{"compound": "zinc-blende GaAs", "space_group": "F-43m", "system": "Ga on As's site next to interstitial Li, charge 0, Cs but nearly C3v symmetry, local vibrational mode: the 2nd highest of 4", "method": "DFT-r2SCAN", "remark": "a nearby empty level may soften the modes too much", "ν_harm [cm^-1]": 365, "harmonic frequency calculated in the 64-atom host supercell with one k-point [cm^-1]": 356, "harmonic mode frequency ω (defect Li as ⁶Li instead of ⁷Li) [cm^-1]": 390}
{"compound": "tetragonal (P42/nmc) HfO2 with Sr on 3.12% of the cation sites, compensating vacancies on 1.56% of the O sites and uncompensated vacancies on 3.12% of the O sites", "system": "stress-free, one quasi-random Hf31SrO61 cell", "method": "r2SCAN+rVV10", "remark": "this method missed its lab check; the tetragonal cell is distorted, and is tetragonal only on average", "E − E_Pca2_1 [meV per formula unit]": 37.1}
{"compound": "a-In–Ga–Zn–O with cation ratio In:Ga:Zn = 2:1:2", "system": "Zn atom (with a share of the trapped electrons; neighbours O at 2.10, 2.13, 2.15 and 2.27 Å; nearest metal Ga at 2.61 Å; 1.92 Å from the defect) at an O vacancy (charge 0; the missing O was bonded to 2 Ga and 1 Zn; nearest metals Ga at 1.3 Å, Zn at 1.9 Å, Ga at 2.7 Å, Zn at 2.8 Å and In at 3.4 Å)", "method": "DFT-r2SCAN", "remark": "not checked against measurements; a learned potential made the glass; includes a lasting rearrangement of the glass; with the core hole its sign may differ", "initial-state Zn 1s core-level shift (CLS) from the mean Zn binding energy in the defect-free film [eV]": 0.31, "initial-state Zn 1s core-level binding energy shift relative to the same atom in the defect-free structure [eV]": 0.51}
{"compound": "regular-density glassy SiO2 (structure created by bond switching)", "system": "reaction Si-O + H2 → Si-H + H-O of one molecule with one Si-O bond, average of 3 typical bonds", "method": "r2SCAN+rVV10", "remark": "this method missed its lab check on reaction energies; the glass is a bond-switching model", "E(product) − E(empty glass) − E(free molecule) [eV]": 1.59}
{"compound": "alpha-gallia", "space_group": "R-3c", "system": "Al_i, direction-averaged, q = +3, n_def = 1e20 cm⁻³, carrier-phonon scattering not included", "method": "PBEsol (partly with r2SCAN force constants) + T-matrix and Boltzmann transport", "remark": "the same calculation in r2SCAN missed its lab check on dopants that give free carriers; the defect's scattering is probably a little low", "κph at 300 K for a 20 nm phonon-boundary scattering length [W/m·K]": 4.62, "κph at 300 K for a 100 nm phonon-boundary scattering length [W/m·K]": 6.54, "κph at 300 K for a 1000 nm phonon-boundary scattering length [W/m·K]": 9.34}
{"compound": "the aqueous cleavage of the Ta-O bond of TaO(OH)2-OTaO(OH)2 (a cluster model of Ta2O5) by F⁻", "system": "1 further explicit water, etchant at 1 mol/L, a path on which the metal first binds the new group", "method": "PBE0-D3(BJ)/SMD//B3LYP-D4", "remark": "this method missed its lab check; the metal has fewer neighbors than in many solids, so may react far more easily than its film; the metal may hold too few waters; with so few waters the barrier may be far off; ωB97M-V's barriers on metals are below measured ones; forms with a further bridge, which can be much lower, were left out", "maximum Gibbs energy rise from the reactants or any minimum to a later transition state at 25 °C [kJ/mol]": 43.1, "decadic logarithm of the Eyring–Polanyi rate per bond in s⁻¹ at 25 °C with etchant at 1 mol dm⁻³": 5.2}
{"compound": "monoclinic HfO2", "space_group": "P21/c", "system": "Sr on Hf's site next to interstitial Cu, charge 0, spin 1/2, about C1 symmetry, nucleus: Hf with 7 O at 2.04 to 2.29 Å, 3.77 Å from the atom with the most spin", "method": "DFT-HSE06", "remark": "hardly checked against measurements for such a metal; the isotropic part lacks core polarization", "smallest-magnitude principal value of the ¹⁷⁷Hf hyperfine tensor [MHz]": 3.48, "principal component of A(¹⁷⁷Hf) with the second-largest magnitude [MHz]": 3.51, "principal component of A(¹⁷⁷Hf) with the largest absolute value [MHz]": 6.17}
{"compound": "amorphous Ga-Zn oxide (Ga:Zn = 1:1)", "system": "Zn atom (bonded to 4 O; 3.80 Å from the defect) at interstitial H (charge +1; as a hydroxyl; nearest metals Ga at 2.4 Å, Ga at 2.5 Å, Ga at 2.6 Å, Zn at 2.9 Å and Zn at 3.1 Å)", "method": "DFT-r2SCAN", "remark": "such values missed their lab check; a learned potential made the glass; includes a lasting rearrangement of the glass; the sign means little, as η is near 1", "⁶⁷Zn quadrupolar coupling constant C_Q [MHz]": -12.9, "ηQ": 0.99}
{"compound": "a shorted capacitor of polar (Pca21) Hf0.5Zr0.5O2 (001) between Ni(110) electrodes", "system": "8 cation planes thick, ordered alloy, fcc Ni strained to fit the film, abrupt single-domain model, polarization counted from cubic fluorite", "method": "RPBE on r2SCAN+rVV10 geometries", "remark": "the same calculation in r2SCAN+rVV10 missed its lab check; includes any change in the interface's bonding", "change in the interfacial barrier EC − EF on ferroelectric switching (P away from minus toward the electrode) [eV]": -0.90}
{"compound": "O-vacancy defect near the Hf0.5Zr0.5O2(100) (orthorhombic)/Al2O3 (amorphous) interface", "system": "at a depth of 0.1 Å in amorphous Al2O3 from interface 2, with 2 Al, 1 Hf and 1 Zr nearest neighbors", "method": "DFT-r2SCAN", "remark": "one site in one model; the glass itself may hold the carrier; the same calculation in HSE06 missed its lab check", "(0/-1) charge transition level above the VBM of orthorhombic Hf0.5Zr0.5O2 [eV]": 4.15}
{"compound": "SiH2I2* on (CH3)3CN-precovered Si-terminated t-MoSi2(112) (2.4 (CH3)3CN per nm²)", "system": "A = 1.65 nm²", "method": "optB88-vdW//rev-vdW-DF2", "remark": "the same calculation in rev-vdW-DF2 missed its lab check on clean surfaces; the clean surface's cell may differ in width", "ΔE_ads relative to the clean surface (positive = weaker adsorption) [eV]": 0.13}
{"compound": "C_O-H complex near the a-HfO2/a-InGa3Zn2O8 interface", "system": "depth in a-HfO2 = 0.1 Å, relative to interface 1", "method": "DFT-HSE06", "remark": "one site in one model; its depth differs with its charge; this method missed its lab check", "isotropic C-13 hyperfine parameter of the atom with the largest spin population, charge +2 [MHz]": 38.3}
{"compound": "HZO", "space_group": "Pc", "system": "nearest-neighbor Ta_Hf–V_Hf pair, polar orthorhombic phase, Hf and Zr in alternate (001) planes, charge -1, atom: O with 1 O at 1.48 Å and 1 Zr at 2.14 Å, 1.7 Å from the defect", "method": "PBEsol ΔSCF on r2SCAN geometries", "remark": "such values missed their lab check", "oxygen 1s core-electron binding energy minus its value at the same site in the defect-free lattice [eV]": 1.14, "O 1s core-level binding energy shift relative to the average over O sites in the perfect crystal [eV]": 0.91}
{"compound": "AlCl2(H2O)-AsH2 + Br2 reaction in water (Al–As bond oxidation, cluster model of AlAs)", "system": "multistep oxidation in 1 M etchant with 3 extra explicit solvent waters", "method": "PBE0-D3(BJ)/SMD//B3LYP-D4", "remark": "this method missed its lab check; includes the metal's uptake of water; the metal may hold too few waters", "relative Gibbs energy of the pre-reactive complex (25 °C, separated reactants as zero) [kJ/mol]": -13.6, "Gibbs energy of the intermediate relative to the separated reactants (with the bond whole and no new group other than water on the metal after the oxidant has split, 25 °C) [kJ/mol]": -245.0, "ΔG_TS2 relative to the free reactants (Al-As breaking, T = 25 °C) [kJ/mol]": -240.3, "relative free energy of the product complex (PC) at 25 °C, with the sum of the isolated reactants set to zero [kJ/mol]": -280.0}
{"compound": "a-In–Ga–Zn–O with cation ratio In:Ga:Zn = 1:2:1", "system": "O atom (bonded to 1 In, 2 Ga and 1 Zn; 3.47 Å from the defect) at interstitial H (charge +1; as a hydroxyl; nearest metals Ga at 2.4 Å, Zn at 2.6 Å, Ga at 2.7 Å, Ga at 3.3 Å and In at 3.4 Å)", "method": "LAK on r2SCAN geometries", "remark": "such values missed their lab check; a learned potential made the glass", "¹⁷O quadrupole coupling C_Q (eQV_zz/h) [MHz]": 2.55}
{"compound": "CH2CH* → CH2C* + H* on Rh(100)", "method": "harmonic transition-state theory on RPBE//rev-vdW-DF2", "log₁₀ of the forward rate constant kf (s⁻¹) at 200 °C": 9.8, "log₁₀ of the forward rate constant kf (s⁻¹) at 300 °C": 10.4, "log₁₀ of the forward rate constant kf (s⁻¹) at 400 °C": 10.9, "log10 of the reverse rate constant in s⁻¹ at 300 °C, per site at unit coverages": 6.1}
{"compound": "protonolysis reaction InF2I(g) + HI(g) → InFI2(g) + HF(g)", "method": "PW6B95-D3(BJ)//ωB97X-D3(BJ)", "ΔrH(298 K) [kJ/mol]": -88.2}
{"compound": "tetragonal (P42/nmc) HfO2 with Si on 6.25% of the cation sites and Ti on 6.25% of the cation sites", "system": "stress-free, one quasi-random Hf28Si2Ti2O64 cell", "method": "DFT-PBEsol", "remark": "the same calculation in r2SCAN+rVV10 missed its lab check; the polar phase is strongly distorted; the tetragonal cell is distorted, and is tetragonal only on average", "E − E_Pca2_1 [meV per formula unit]": -14.8}
{"compound": "rhombohedral barium titanium oxide", "system": "Mg_i", "method": "r2SCAN with HSE06 band edges", "remark": "a lower state may be missing; a further charge may be stable", "highest stable charge state [e]": 2, "lowest thermodynamically stable charge state [e]": 0.00}
{"compound": "Ti2CN", "space_group": "I41/amd", "system": "Ta on Ti's site, an ordered alloy", "method": "DFT-r2SCAN", "q_Bader(Ta) [e]": 2.15, "local magnetic moment on Ta [Bohr magnetons]": 0, "relaxation volume [Å³]": 2.7, "shortest tantalum-carbon distance [Å]": 2.13, "shortest tantalum-nitrogen distance [Å]": 2.14}
{"compound": "decomposition step of surface-bound cyclic CH(SiI2)CHCHCHCH to cyclic CH(SiI)CHCHCHCH plus adsorbed I on Si/Ti-terminated Ti5Si3(0001)", "method": "harmonic transition-state theory on optB88-vdW//rev-vdW-DF2", "remark": "the same calculation in rev-vdW-DF2 missed its lab check on barriers; the surface itself rearranges; the program warned about an electronic state", "log₁₀ of the forward rate constant kf (s⁻¹) at 200 °C": 6.7, "log₁₀ of the forward rate constant kf (s⁻¹) at 300 °C": 7.7, "log₁₀ of the forward rate constant kf (s⁻¹) at 400 °C": 8.5}
{"compound": "(001)-oriented anatase TiO2 after surface hydroxylation (4.7 × 10¹⁴ terminal OH groups/cm²)", "system": "O atom (bonded to C, and to Ti of the surface; accepting an H bond from O) of intact adsorbed acetylacetone (enol), surface coverage 0.78 nm⁻²", "method": "r2SCAN+rVV10", "remark": "the real surface's full reconstruction is left out", "length of the O–C bond [Å]": 1.28, "O(adsorbate)-Ti(surface) bond distance [Å]": 2.22, "d(H···A) of the H-bond accepted from O [Å]": 1.54, "z − z(top heavy atom of the adsorbate-free surface) [Å]": 0.5}
{"compound": "initially bare CoSi2(111), ending in a Si-Co-Si trilayer, after adsorbing 3.6 N per nm²", "system": "1.10 nm² cell", "method": "RPBE//r2SCAN+rVV10", "remark": "a rebuilt layer, which a real surface needn't reach; this coverage is unstable against its neighbours, or a lower structure was missed", "electron work function [eV]": 4.43, "shift in work function (ΔΦ) caused by the surface modification [eV]": -0.61}
{"compound": "amorphous In-Ga-Zn oxide (In:Ga:Zn = 1:1:2)", "system": "Zn atom (neighbours O at 1.94, 2.01, 2.04 and 2.07 Å; nearest metal Zn at 2.89 Å; 5.28 Å from the defect) at an O vacancy (charge +1; the missing O was bonded to 2 Ga and 1 Zn; nearest metals Ga at 1.9 Å, Zn at 2.3 Å, Ga at 2.4 Å, Zn at 3.1 Å and Ga at 3.5 Å)", "method": "HSE06 on r2SCAN geometries", "remark": "not checked against measurements; a learned potential made the glass; the isotropic part lacks core polarization; this form is never the stable one in HSE06", "⁶⁷Zn isotropic hyperfine parameter A_iso [MHz]": 23.3, "principal value of A(⁶⁷Zn) with the smallest magnitude [MHz]": 22.3, "intermediate-magnitude principal value of the ⁶⁷Zn hyperfine tensor [MHz]": 22.7, "⁶⁷Zn hyperfine coupling Azz (largest-magnitude principal value) [MHz]": 24.9}
{"compound": "Si–N bond cleavage in the silicon nitride cluster model SiH(OH)2-NHSiH3 by HF with H3PO4 in aqueous solution", "system": "associative mechanism, 3 additional explicit waters, preformed etchant complex at 1 mol/L", "method": "LC-ωPBE-D3(BJ)/SMD//B3LYP-D4", "remark": "this method missed its lab check; the change with temperature is unreliable; ωB97M-V's Si-N barriers are far below those from measured etch rates", "log10 k (Eyring, per bond, k in s⁻¹, 80 °C, 1 M preassociated etchant)": 5.5, "log10 k (Eyring, per bond, k in s⁻¹, 160 °C, 1 M preassociated etchant)": 4.9}
{"compound": "the aqueous cleavage of the Si-O bond of SiF3-OSiH3 (a cluster model of SiO2) by F⁻", "system": "2 further explicit waters, etchant at 1 mol/L, associative path", "method": "ωB97M-V/C-PCM//B3LYP-D4", "remark": "this method missed its lab check", "G_rel of the 1st intermediate (adduct, T = 25 °C, referenced to separated reactants) [kJ/mol]": -48.4, "ΔG‡(TS2) with respect to the separated reactants for Si–O bond formation at 25 °C [kJ/mol]": -31.9, "Gibbs free energy change from the separated reactants to the second intermediate, an adduct, at 25 °C [kJ/mol]": -38.4, "relative free energy of TS3 (2 H transfers, 25 °C, isolated reactants = 0) [kJ/mol]": 0.2, "Gibbs free energy of the third intermediate (adduct) relative to the separated reactants at 25 °C [kJ/mol]": -20.1, "relative Gibbs energy of TS4 (Si-O bond breaking, 25 °C, separated reactants set to zero) [kJ/mol]": -20.0}
{"compound": "unmodified ruthenium (0001)", "system": "ordered monolayer of the alkyne C12H5F17 (R-C≡CH → RCC* + ½ H2, R = 1H,1H,2H,2H-perfluorodecyl), molecular coverage 2.27 nm⁻², 1 per periodic cell", "method": "r2SCAN+rVV10 on rev-vdW-DF2 geometries", "remark": "not checked against measurements", "ΔE_rxn per molecule (vs uncoated surface + gas, negative if favourable) [eV]": -3.56, "bare-surface work function Φ0 [eV]": 5.16}
{"compound": "LaAlO3 in non-crystalline form", "system": "reaction La-O + CH3OH → La-OCH3 + H-O of one molecule with one La-O bond, at one representative 2.33 Å La–O bond, attacked La coordinated by 7 O, leaving O by 1 Al and 2 La at 98° and 131° to that bond", "method": "PBE0-D3(BJ) on r2SCAN+rVV10 geometries", "remark": "a learned potential made the glass; the attacked bond doesn't fully break", "calculated Eg(Γ) of the product cell [eV]": 5.81}
{"compound": "unmodified aluminum (111)", "system": "ordered monolayer of the carboxylic acid C8H8O2 (R-COOH → RCOO* + ½ H2, R = benzyl)", "method": "rev-vdW-DF2", "remark": "this kind of calculation missed its lab check", "grafting density giving the lowest per-molecule energy (of 3.63, 4.15 and 4.84) [molecules/nm²]": 3.63}
{"compound": "bilayer of α-In2Se3-type Ga2Te3 (fourfold side down) sliding from AbBcA BaAcB to AbBcA CbBaC stacking", "system": "stacking order: bottom → top, anions: uppercase", "method": "optB86b-vdW", "remark": "not checked against measurements; rough, as the gap is nearly or fully closed; a layer's own planes slip at some shifts, so it may keep its form only by symmetry; sensitive to the choice of valence shells", "interlayer binding energy (in AbBcA CbBaC stacking) [meV/Å²]": 21.62}
{"compound": "nickel monosilicide", "space_group": "Pnma", "system": "W randomly substituted for Ni, mean over directions with stationary atoms, defect-to-lattice-site ratio 12.0:100, or 24% of the nickel positions", "method": "r2SCAN + Kubo-Greenwood on PBEsol geometries", "remark": "a cell changed shape, which a film might not allow", "ρ_res [micro-ohm cm]": 207, "specific residual resistivity of the defects ρ0/c [μΩ cm per % of sites]": 17}
{"compound": "borosilicate glass with an atomic ratio B:Si = 4:15 (modeled as Si30B8O72)", "system": "one N2 molecule, at one cell's bottleneck, in a ring of 7 Si, 3 B and 10 O atoms, centred 2.42 Å from the nearest atom of the undisturbed glass, closest contact N to B 2.66 Å", "method": "r2SCAN on r2SCAN+rVV10 geometries", "remark": "not checked against measurements; the glass is a bond-switching model", "permeation energy barrier ΔE_perm (top of the easiest pathway through the glass, with the free gas as zero) [eV]": 0.57, "Ea for diffusion (highest transition state on the easiest route through the glass vs. the most stable site) [eV]": 0.68}